Calculated properties

r2SCAN+rVV10 shifted to the HSE06 gap gives Rb3Ca2UTe6 [No. 12] a refractive index at 589 nm (along b) of 2.32, a refractive index at 589 nm (at 41° from c) of 2.42 and a refractive index at 589 nm (at 23° from a) of 2.64.
r2SCAN+rVV10 shifted to the HSE06 gap gives RbSrPS4 [No. 11] a refractive index at 589 nm (at 45° from c) of 2.07, a refractive index at 589 nm (along b) of 2.10 and a refractive index at 589 nm (at 26° from a) of 2.12.
r2SCAN shifted to the HSE06 gap gives NaCd2Zn2As3 [No. 166] a refractive index at 589 nm (across c) of 4.38 and a refractive index at 589 nm (along c) of 4.22.
r2SCAN+rVV10 shifted to the HSE06 gap predicts that Sr2SiTe2S2 [P21/m] has a refractive index at 589 nm (along b) of 2.53, a refractive index at 589 nm (perpendicular to the bc plane) of 2.58 and a refractive index at 589 nm (along c) of 2.84.